crystal  system  method  CBM depth below vacuum [eV]  lab value
ZnO (zinc(II) oxide)  (101̄0) face, 11.2 Å film  DFT-PBEsol  4.98  electron affinity 4.6 eV (single crystal, (10-10) face, sputtered and annealed, extrapolated to time zero after annealing, ARUPS)